Simulation summary

When Pb2Ge3 (C2/m) is calculated with DFT (r2SCAN), the formation energy is 0.2 eV/atom.
We ran DFT (r2SCAN) on D019 SnTi3 (P63/mmc) and found that its formation energy is -0.3 eV/atom.
We ran DFT-PBEsol on ZnPd5Se (P4/mmm) and found that its formation energy is -0.3 eV/atom.
When Ti2TaMoSi4 (Pmm2) is calculated with DFT (r2SCAN), the formation energy is -0.3 eV/atom.
We ran r2SCAN+rVV10 on Cd3ZnS3Te (R3m) and found that its formation energy is -0.7 eV/atom.
We ran DFT (r2SCAN) on GaAl5N5P (P3m1) and found that its formation energy is -1.2 eV/atom.
We ran PET-OMat-S+D3(BJ) (machine-learned potential) on CdZnMgSSe2 (Cc) and found that its formation energy is -0.9 eV/atom.
We ran PET-OMat-S (machine-learned potential) on Sn3C5 (P-43m) and found that its formation energy is 1.1 eV/atom.